Calculated properties

HSE06 + SOC gives the MgS<sub>1−x</sub>Se<sub>x</sub> (x = 0.125)/Zn<sub>x</sub>Cd<sub>1−x</sub>S (x = 0.5625) interface, (001) orientation, at the in-plane lattice constant of GaAs an electron barrier from the first layer into the second of -0.906 eV, a hole barrier from the first layer into the second of -0.732 eV, a calculated first layer's gap of 4.23 eV and a calculated second layer's gap of 2.60 eV.
HSE06 + SOC predicts that MgSe0.1875Te0.8125/CdS0.3125Se0.125Te0.5625 on MgSe0.1875Te0.8125(001) has an electron barrier from the first layer into the second of -1.21 eV, a hole barrier from the first layer into the second of -0.477 eV, a calculated first layer's gap of 2.88 eV and a calculated second layer's gap of 1.20 eV.
HSE06 + SOC predicts that the Al<sub>0.375</sub>Ga<sub>0.625</sub>As<sub>0.5</sub>Sb<sub>0.5</sub>/In<sub>0.375</sub>Al<sub>0.625</sub>As<sub>0.6875</sub>Sb<sub>0.3125</sub> interface, (001) orientation, at the in-plane lattice constant of InP has an electron barrier from the first layer into the second of -0.0194 eV, a hole barrier from the first layer into the second of 0.147 eV, a calculated first layer's gap of 1.20 eV and a calculated second layer's gap of 1.33 eV.
HSE06 + SOC gives the Ge/Si<sub>0.0625</sub>Ge<sub>0.8125</sub>Sn<sub>0.125</sub> interface, (110) orientation, at the in-plane lattice constant of Ge an electron barrier from the first layer into the second of -0.135 eV, a hole barrier from the first layer into the second of -0.191 eV, a calculated first layer's gap of 0.716 eV and a calculated second layer's gap of 0.390 eV.
a dielectric-dependent hybrid + SOC predicts that the KTa<sub>x</sub>Nb<sub>1−x</sub>O<sub>3</sub> (x = 0.25)/Ba<sub>0.5</sub>Ca<sub>0.5</sub>Zr<sub>0.25</sub>Hf<sub>0.75</sub>O<sub>3</sub> interface, (001) orientation, at the in-plane lattice constant of SrZr<sub>0.75</sub>Sn<sub>0.25</sub>O<sub>3</sub> (remark: this method failed a lab check: barrier for electrons) has an electron barrier from the first layer into the second of 2.48 eV.
HSE06 + SOC gives the In<sub>0.8125</sub>Ga<sub>0.1875</sub>As<sub>0.1875</sub>P<sub>0.8125</sub>/In<sub>0.875</sub>Al<sub>0.125</sub>As<sub>0.8125</sub>P<sub>0.1875</sub> interface, (001) orientation, at the in-plane lattice constant of InP an electron barrier from the first layer into the second of -0.147 eV, a hole barrier from the first layer into the second of -0.269 eV, a calculated first layer's gap of 1.19 eV and a calculated second layer's gap of 0.778 eV.
HSE06 + SOC predicts that the In<sub>x</sub>Ga<sub>1−x</sub>As (x = 0.5625)/In<sub>0.75</sub>Al<sub>0.25</sub>As<sub>0.5</sub>P<sub>0.5</sub> interface, (001) orientation, at the in-plane lattice constant of AlP<sub>0.5</sub>Sb<sub>0.5</sub> has an electron barrier from the first layer into the second of 0.409 eV, a hole barrier from the first layer into the second of 0.366 eV, a calculated first layer's gap of 0.629 eV and a calculated second layer's gap of 1.40 eV.
HSE06 + SOC predicts that In0.6875Al0.3125As0.4375P0.5625/In0.875Al0.125As on InP(110) has an electron barrier from the first layer into the second of -0.406 eV, a hole barrier from the first layer into the second of -0.445 eV, a calculated first layer's gap of 1.48 eV and a calculated second layer's gap of 0.625 eV.
a dielectric-dependent hybrid + SOC gives the β-(Al<sub>x</sub>Ga<sub>1−x</sub>)<sub>2</sub>O<sub>3</sub> (x = 0.125)/β-(In<sub>x</sub>Ga<sub>1−x</sub>)<sub>2</sub>O<sub>3</sub> (x = 0.125) interface, (−201) orientation, at the in-plane lattice constant of β-Al<sub>0.5</sub>In<sub>0.25</sub>Ga<sub>1.25</sub>O<sub>3</sub> an electron barrier from the first layer into the second of -0.177 eV, a calculated first layer's gap of 5.14 eV and a calculated second layer's gap of 4.84 eV.
HSE06 + SOC predicts that the In<sub>0.1875</sub>Al<sub>0.125</sub>Ga<sub>0.6875</sub>As/In<sub>0.25</sub>Al<sub>0.25</sub>Ga<sub>0.5</sub>As<sub>0.9375</sub>Sb<sub>0.0625</sub> interface, (001) orientation, at the in-plane lattice constant of GaAs has an electron barrier from the first layer into the second of 0.0634 eV, a hole barrier from the first layer into the second of -0.0719 eV, a calculated first layer's gap of 1.23 eV and a calculated second layer's gap of 1.22 eV.
HSE06 + SOC gives the In<sub>x</sub>Ga<sub>1−x</sub>As (x = 0.5625)/In<sub>0.3125</sub>Al<sub>0.25</sub>Ga<sub>0.4375</sub>As interface, (001) orientation, at the in-plane lattice constant of In<sub>0.625</sub>Al<sub>0.375</sub>As an electron barrier from the first layer into the second of 0.329 eV, a hole barrier from the first layer into the second of 0.0483 eV, a calculated first layer's gap of 0.540 eV and a calculated second layer's gap of 0.917 eV.
HSE06 + SOC gives the Zn<sub>x</sub>Cd<sub>1−x</sub>Te (x = 0.125)/Zn<sub>x</sub>Mg<sub>1−x</sub>Te (x = 0.25) interface, (001) orientation, at the in-plane lattice constant of Zn<sub>0.25</sub>Cd<sub>0.75</sub>Te an electron barrier from the first layer into the second of 0.729 eV, a hole barrier from the first layer into the second of 0.540 eV, a calculated first layer's gap of 1.30 eV and a calculated second layer's gap of 2.57 eV.
HSE06 + SOC gives the Al<sub>x</sub>Ga<sub>1−x</sub>As (x = 0.75)/In<sub>0.375</sub>Al<sub>0.25</sub>Ga<sub>0.375</sub>As<sub>0.125</sub>P<sub>0.875</sub> interface, (001) orientation, at the in-plane lattice constant of AlAs an electron barrier from the first layer into the second of 0.0297 eV, a hole barrier from the first layer into the second of 0.102 eV, a calculated first layer's gap of 1.97 eV and a calculated second layer's gap of 2.10 eV.
HSE06 + SOC gives Cd0.3125Mg0.6875S/ZnSe on GaAs(110) an electron barrier from the first layer into the second of -0.0791 eV, a hole barrier from the first layer into the second of -1.13 eV, a calculated first layer's gap of 3.52 eV and a calculated second layer's gap of 2.32 eV.
HSE06 + SOC gives the In<sub>x</sub>Ga<sub>1−x</sub>As (x = 0.375)/InP interface, (001) orientation, at the in-plane lattice constant of InP an electron barrier from the first layer into the second of 0.299 eV, a hole barrier from the first layer into the second of 0.484 eV, a calculated first layer's gap of 0.602 eV and a calculated second layer's gap of 1.38 eV.
HSE06 + SOC gives the Hg<sub>x</sub>Mg<sub>1−x</sub>Se (x = 0.375)/CdS<sub>1−x</sub>Te<sub>x</sub> (x = 0.25) interface, (001) orientation, at the in-plane lattice constant of InP an electron barrier from the first layer into the second of -0.00164 eV, a hole barrier from the first layer into the second of -0.337 eV, a calculated first layer's gap of 1.69 eV and a calculated second layer's gap of 1.35 eV.